Relaxed structures from a DFT study of cleavage through a sheet of interstitial H in the (110) plane of Nb (Im-3m); 3.24 H per nm² or 1 per 4 primitive cells of the plane, neutral cell, cut between atomic planes 2.34 Å apart

They can include metastable forms, forms that only their symmetry keeps from distorting, and reference structures, such as a clean host or a free molecule. Many lattices were held, and may come from another functional. Learned potentials proposed many of the starting structures, and made any amorphous part.

A slab (7 Nb atoms), relaxed in r2SCAN with the first atom held:
7
Lattice="2.8608 0 0 -0.9536 2.6972 0 0 0 26.5" pbc="T T F"
Nb 0 0 13.258
Nb 0.956 1.377 6.401
Nb 0.001 0.021 8.595
Nb 0.951 1.358 10.942
Nb 0.955 1.343 15.57
Nb 1.908 2.691 17.919
Nb 0.955 1.34 20.113

A slab (28 Nb atoms), relaxed in r2SCAN with the first 4 atoms held:
28
Lattice="5.7216 0 0 -1.9072 5.3944 0 0 0 26.5" pbc="T T F"
Nb 0 0 13.258
Nb 2.861 0 13.258
Nb -0.954 2.697 13.258
Nb 1.907 2.697 13.258
Nb 0.937 1.357 6.398
Nb 3.798 1.357 6.398
Nb -0.016 4.054 6.398
Nb 2.844 4.054 6.398
Nb 2.847 0.008 8.592
Nb 5.707 0.008 8.592
Nb 1.893 2.705 8.592
Nb 4.754 2.705 8.592
Nb 0.947 1.356 10.94
Nb 3.807 1.356 10.94
Nb -0.007 4.053 10.94
Nb 2.854 4.053 10.94
Nb 0.96 1.339 15.575
Nb 3.82 1.339 15.575
Nb 0.006 4.037 15.575
Nb 2.867 4.037 15.575
Nb -0.946 2.679 17.922
Nb 1.914 2.679 17.922
Nb -1.9 5.376 17.922
Nb 0.961 5.376 17.922
Nb 0.96 1.327 20.116
Nb 3.821 1.327 20.116
Nb 0.007 4.024 20.116
Nb 2.867 4.024 20.116

A slab (1 H and 28 Nb atoms), relaxed in r2SCAN with the first 4 atoms held:
29
Lattice="5.7216 0 0 -1.9072 5.3944 0 0 0 26.5" pbc="T T F"
Nb 0 0 13.258
Nb 2.861 0 13.258
Nb -0.954 2.697 13.258
Nb 1.907 2.697 13.258
Nb 0.954 1.343 6.39
Nb 3.816 1.342 6.39
Nb 0.001 4.04 6.391
Nb 2.861 4.041 6.39
Nb 1.908 2.691 8.589
Nb 4.769 2.692 8.591
Nb 0.954 5.389 8.591
Nb 3.813 5.39 8.59
Nb 0.953 1.346 10.942
Nb 3.813 1.345 10.948
Nb 2.859 4.042 10.942
Nb 0 4.042 10.953
Nb 0.954 1.351 15.593
Nb 3.81 1.356 15.576
Nb 0 4.05 15.576
Nb 2.862 4.05 15.593
Nb 2.887 0.059 17.928
Nb 1.934 2.683 17.939
Nb 4.727 2.66 17.928
Nb 0 0.005 17.962
H 0.41 3.762 18.539
Nb 0.963 1.325 20.214
Nb 3.81 1.358 20.173
Nb 2.891 4.053 20.214
Nb -0.005 4.055 20.314

A slab (1 H and 28 Nb atoms), relaxed in r2SCAN with the first 4 atoms held:
29
Lattice="5.7216 0 0 -1.9072 5.3944 0 0 0 26.5" pbc="T T F"
Nb 0 0 13.258
Nb 2.861 0 13.258
Nb -0.953 2.697 13.258
Nb 1.907 2.697 13.258
Nb 0.945 1.359 6.387
Nb 3.808 1.355 6.39
Nb -0.014 4.056 6.388
Nb 2.851 4.052 6.386
Nb 2.852 0.007 8.582
Nb 5.714 0.008 8.587
Nb 1.899 2.705 8.588
Nb 4.76 2.705 8.583
Nb 0.954 1.36 10.942
Nb 3.817 1.351 10.928
Nb 2.853 4.047 10.942
Nb -0.008 4.054 10.926
Nb 0.95 1.331 15.57
Nb 3.809 1.35 15.592
Nb 0.009 4.036 15.585
Nb 2.872 4.051 15.571
Nb -0.947 2.683 17.936
Nb 1.914 2.686 17.872
Nb 0.963 5.383 17.937
Nb -1.9 5.382 17.952
Nb 3.804 1.349 20.147
Nb 0.059 3.994 20.129
Nb 0.948 1.327 20.176
Nb 2.872 4.048 20.177
H 5.242 0.328 21.239

A periodic cell of the crystal with a sheet of the guest (Nb28H), relaxed in r2SCAN with its height free:
{"group": "C2", "cell": {"a": 6.607, "b": 9.343, "c": 16.521, "beta": 95.74}, "sites": [["H", "2b", 0, 0.7544, 0.5], ["Nb", "2a", 0, 0.1286, 0], ["Nb", "2a", 0, 0.6281, 0], ["Nb", "4c", 0.0353, 0.8798, 0.142], ["Nb", "4c", 0.0355, 0.3803, 0.1425], ["Nb", "4c", 0.0704, 0.6279, 0.2843], ["Nb", "4c", 0.0705, 0.1277, 0.2839], ["Nb", "4c", 0.1032, 0.381, 0.4278], ["Nb", "4c", 0.1102, 0.8827, 0.4246], ["Nb", "4c", 0.1399, 0.1273, 0.5722], ["Nb", "4c", 0.1482, 0.6258, 0.5751], ["Nb", "4c", 0.1791, 0.8804, 0.7158], ["Nb", "4c", 0.1793, 0.3806, 0.7163], ["Nb", "4c", 0.2147, 0.6287, 0.8582], ["Nb", "4c", 0.2149, 0.128, 0.8575], ["Nb", "4c", 0.2493, 0.8797, 0.9999]]}
